Calculated properties

r²SCAN+rVV10 run on AgGe2Te4 [P-42m] finished: field gradient Vzz (Ag) = -0.59 ×10²¹ V/m², field gradient's asymmetry (Ag) = 0.00, field gradient Vzz (Ge) = 0.75 ×10²¹ V/m², field gradient's asymmetry (Ge) = 0.93, quadrupole coupling size (Ge) = 3.54 MHz, highest NQR line (Ge) = 0.546 MHz
r²SCAN+rVV10 run on RbLuMgTe3 [No. 11] finished: field gradient Vzz (Rb) = -1.05 ×10²¹ V/m², field gradient's asymmetry (Rb) = 0.42, quadrupole coupling size (Rb) = 3.39 MHz, highest NQR line (Rb) = 1.74 MHz, field gradient Vzz (Lu) = 5.61 ×10²¹ V/m², field gradient's asymmetry (Lu) = 0.24
DFT (r2SCAN) run on Cs3Ag2YF9 [No. 164] finished: field gradient Vzz (Ag) = -0.35 ×10²¹ V/m², field gradient's asymmetry (Ag) = 0.00, field gradient Vzz (Y) = -0.03 ×10²¹ V/m²
r²SCAN+rVV10 run on Tl5GaI6 [No. 12] finished: field gradient Vzz (Ga) = 0.56 ×10²¹ V/m², field gradient's asymmetry (Ga) = 0.00, quadrupole coupling size (Ga) = 2.33 MHz, highest NQR line (Ga) = 1.16 MHz
DFT (r2SCAN) run on Ag9GaS6 [P1] finished: field gradient Vzz (Ga) = 2.07 ×10²¹ V/m², field gradient's asymmetry (Ga) = 0.56, quadrupole coupling size (Ga) = 8.54 MHz, highest NQR line (Ga) = 4.49 MHz
DFT (r2SCAN) run on UPdGa [No. 189] finished: field gradient Vzz (Ga) = 3.89 ×10²¹ V/m², field gradient's asymmetry (Ga) = 0.76, quadrupole coupling size (Ga) = 16.1 MHz, highest NQR line (Ga) = 8.79 MHz
DFT (r2SCAN) run on LiMgPd4Sn2 [R-3m] finished: field gradient Vzz (Li) = 0.00 ×10²¹ V/m², field gradient Vzz (Mg) = -0.04 ×10²¹ V/m², field gradient's asymmetry (Mg) = 0.00, quadrupole coupling size (Mg) = 0.211 MHz, highest NQR line (Mg) = 0.063 MHz, field gradient Vzz (Sn) = 0.67 ×10²¹ V/m²
DFT (r2SCAN) run on MgGaRhO4 [No. 74] finished: field gradient Vzz (Mg) = 0.87 ×10²¹ V/m², field gradient's asymmetry (Mg) = 0.43, quadrupole coupling size (Mg) = 4.18 MHz, highest NQR line (Mg) = 1.21 MHz, field gradient Vzz (Ga) = -3.76 ×10²¹ V/m², field gradient's asymmetry (Ga) = 0.37
r²SCAN+rVV10 run on MgAtBr [No. 12] finished: field gradient Vzz (Mg) = -0.199 ×10²¹ V/m², field gradient's asymmetry (Mg) = 0.66, quadrupole coupling size (Mg) = 0.955 MHz, highest NQR line (Mg) = 0.268 MHz, field gradient Vzz (At) = -7.40 ×10²¹ V/m², field gradient's asymmetry (At) = 0.64
DFT (r2SCAN) run on Y3ZnC [Pnma] finished: field gradient Vzz (Zn) = -2.53 ×10²¹ V/m², field gradient's asymmetry (Zn) = 0.10, quadrupole coupling size (Zn) = 7.47 MHz, highest NQR line (Zn) = 2.24 MHz, field gradient Vzz (C) = 0.31 ×10²¹ V/m², field gradient's asymmetry (C) = 0.42
r²SCAN+U run on CePO4 [P21/c] finished: field gradient Vzz (P) = -0.97 ×10²¹ V/m², field gradient's asymmetry (P) = 0.49
r²SCAN+U+rVV10 run on CuBrCl [Cm] finished: field gradient Vzz (Cu) = -11.1 ×10²¹ V/m², field gradient's asymmetry (Cu) = 0.04, quadrupole coupling size (Cu) = 59.0 MHz, highest NQR line (Cu) = 29.5 MHz, field gradient Vzz (Br) = -26.1 ×10²¹ V/m², field gradient's asymmetry (Br) = 0.19
r²SCAN+rVV10 run on MnCrTe3 [R-3] finished: field gradient Vzz (Mn) = 0.12 ×10²¹ V/m², field gradient's asymmetry (Mn) = 0.00, quadrupole coupling size (Mn) = 0.980 MHz, highest NQR line (Mn) = 0.294 MHz, field gradient Vzz (Cr) = 0.37 ×10²¹ V/m², field gradient's asymmetry (Cr) = 0.00
DFT (r2SCAN) run on PrRu3B2 [No. 191] finished: field gradient Vzz (Ru) = 6.41 ×10²¹ V/m², field gradient's asymmetry (Ru) = 0.99, quadrupole coupling size (Ru) = 71.2 MHz, highest NQR line (Ru) = 18.9 MHz, field gradient Vzz (B) = -0.13 ×10²¹ V/m², field gradient's asymmetry (B) = 0.00
DFT (r2SCAN) run on Y12Fe6Sn [No. 204] finished: field gradient Vzz (Y) = -6.42 ×10²¹ V/m², field gradient's asymmetry (Y) = 0.27, field gradient Vzz (Fe) = -5.10 ×10²¹ V/m², field gradient's asymmetry (Fe) = 0.25, field gradient Vzz (Sn) = 0.00 ×10²¹ V/m²
DFT (r2SCAN) run on ordered ZrVSn0.5Si0.5 [No. 99] finished: field gradient Vzz (Si) = -1.09 ×10²¹ V/m², field gradient's asymmetry (Si) = 0.00